- tetragonal Fe3B(001) [I-4]: DFT-r2SCAN work function 4.8 eV
- monoclinic Ca2Pd2In(010) [C2/c]: DFT-r2SCAN work function 3.3 eV
- hexagonal Sc2Fe3Si(11-22) [P63/mmc]: DFT-r2SCAN work function 3.7 eV
- ScMg3Rh4 [R-3m], (11-20) surface: DFT-r2SCAN work function 4.2 eV
- orthorhombic NbW5(131) [Cmmm]: r²SCAN+rVV10 work function 4.8 eV
- tetragonal Sn2Te3(112) [P4/nmm]: r²SCAN+rVV10 work function 4.6 eV
- tetragonal Cu4Au5(301) [I4/mmm]: DFT-r2SCAN work function 5.0 eV
- orthorhombic Sc4GaTe(101) [Pnma]: DFT-r2SCAN work function 3.1 eV
- rhombohedral Ho2FeAl3(02-21) [R-3m]: r²SCAN+rVV10 work function 3.6 eV
- cubic Sc3ZrN3(100) [I-43m]: DFT-r2SCAN work function 3.0 eV
- Y3Sb2Te [P-3m1], (10-13) surface: DFT-r2SCAN work function 3.4 eV
- hexagonal TbNb6Sn6(10-11) [P6/mmm]: DFT-r2SCAN work function 4.3 eV
- Nb3GaN [Cmcm], (132) surface: DFT-r2SCAN work function 3.9 eV
- orthorhombic ErIrGe(210) [Pnma]: DFT-r2SCAN work function 3.7 eV
- tetragonal BaIn2Al2(101) [I4/mmm]: DFT-r2SCAN work function 2.7 eV
- orthorhombic TmCoSi2(001) [Cmcm], no spin: DFT-r2SCAN work function 4.2 eV
- Mn2FeGa3 [Cmce], (001) surface: DFT-r2SCAN work function 4.6 eV
- tetragonal SrAg2Sn2(103) [I4/mmm]: r²SCAN+rVV10 work function 3.9 eV
- Y6Pt2C [P21/c], (10-3) surface: DFT-r2SCAN work function 3.1 eV
- cubic NiInSb(110) [F-43m], no spin: DFT (LDA) work function 4.6 eV
- AgSnTe2 [P4/mmm], (110) surface: r²SCAN+rVV10 work function 4.7 eV
- orthorhombic SrIrIn2(170) [Cmcm]: r²SCAN+rVV10 work function 3.1 eV
- Mn2Ga3 [P4/m], (100) surface: DFT-r2SCAN work function 4.7 eV
- tetragonal YNi4Ge2(211) [P42/mnm], no spin: DFT-r2SCAN work function 4.2 eV